Calculated properties

- Mg2Ni12P7 [P-6, #174], (10-10) surface: RPBE C adsorption energy (RPBE) 2.85 eV, O adsorption energy (RPBE) -0.58 eV, DFT-RPBE ΔΔE_ads(C − O) 3.43 eV
- Hg10TcSiSe4S8 [P1]: r2SCAN+rVV10 shear modulus μ 7 GPa, E-modulus 20 GPa
- CaMn(BO3)2 [R-3, #148]: hybrid DFT (HSE06) calculated smallest valence-to-conduction band separation at the same k-point 3.92 eV
- Ni3InAs [Pbcm, #57]: DFT (r2SCAN) magnetic moment 0.00 μB/atom
- Ni31Si12 [P321, #150], (01-12) surface, no spin: DFT (r2SCAN) vacuum work function 4.81 eV
- Cu2WTe4 [I-42m]: r2SCAN+rVV10 density 7.01 g cm⁻³, signed distance to the hull of all other phases (positive above) 34 meV atom⁻¹, E_coh 3.87 eV atom⁻¹
- Bi2WO6 [C2/m, #12]: hybrid DFT (HSE06) calculated energy gap 3.15 eV
- RbTmZrSe4 [P-1, #2]: r2SCAN+rVV10 ΔHf -1.84 eV atom⁻¹
- Ta4Nb2Al7 [R-3m]: DFT (r2SCAN) ΔHf -0.35 eV atom⁻¹
- Ru3Si [P4/mmm, #123], (101) surface: DFT (r2SCAN) vacuum work function 4.82 eV
- ZnSBr2 [C2, #5]: hybrid DFT (HSE06) calculated energy gap 3.51 eV
- Ba2Cu2ThSe5 [C2/m, #12]: DFT (r2SCAN) ΔHf -1.68 eV atom⁻¹
- Sr3AgAsO6 [R-3c, #167]: hybrid DFT (HSE06) calculated smallest valence-to-conduction band separation at the same k-point 3.85 eV, density 5.88 g cm⁻³, signed distance to the hull of all other phases (positive above) 82 meV atom⁻¹
- Zn3Re4Si5O6N10 [R3m, #160], no spin: DFT (r2SCAN) K0 269 GPa
- NiHf8C4S8 [P3m1, #156]: DFT-PBEsol ΔHf -1.23 eV atom⁻¹
- LiAl5Sb4Te2 [C2, #5]: the study of doping limits (r2SCAN+rVV10, against HSE06's band edges) p-type Fermi level limit above Ev 0.57 eV, CBM energy minus n-type Fermi-level pinning energy 0.59 eV, doping limit (lesser of n-type and p-type) 0.57 eV